Formula  System  Theory  Remark  Result
otherwise clean Si(001)-2×1  band of the twist of SiH2 bonded to two Si (mixed with the motion of the slab's own bonds; one mode per cell) at the reacting site before the step SiH2* → Si* + H2(g) (bridging the two atoms of one dimer (Si and Si)), 2.4 nm² cell  r2SCAN+rVV10  -  vibrational frequency in the harmonic approximation 554 cm-1; ν̃_harm with H replaced by ²H 436 cm-1
amorphous SiO<sub>2</sub> with a surface OH density of 4.1 nm⁻²  band of the bend of CH bonded to two C and Hf (the 6th highest in wavenumber of 6 such; 3 modes per cell) at the reacting site after the step O-H* + O-Hf(C5H5)(NMe2)2* → (O)2Hf(C5H5)(NMe2)* + HNMe2 (earlier: HfCp(NMe2)3 binds at O-H and loses NMe2 as HNMe2), 1.5 nm² surface cell  rev-vdW-DF2  such values missed their lab check in r2SCAN+rVV10; one small patch, and a learned potential made the glass; the product may have lower forms  harmonic vibrational frequency (intensity-weighted average) 805 cm-1
monoclinic hafnium dioxide  interstitial boron atom (B<sub>i</sub>), charge +1, C1 symmetry, local vibrational mode: the highest of 2  PBEsol at r2SCAN's lattice  its lab check passed, but had no case like this  vibrational frequency in the harmonic approximation 1038 cm-1
β-Si3N4(0001) with 6.0 NH2 and 6.0 NH per nm²  gain peak (mostly the N-H stretch of hydrogen-bonded NH bonded to two Si) in the infrared difference spectrum (after less before, reacting groups only, field normal to the surface, 20 cm-1 line width) of the step N-H* + SiMe3(NMe2) → N-SiMe2(NMe2)* + CH4, 1.5 nm² cell  r2SCAN+rVV10  such values missed their lab check in r2SCAN+rVV10; the product may have lower forms  vibrational frequency in the harmonic approximation 3326 cm-1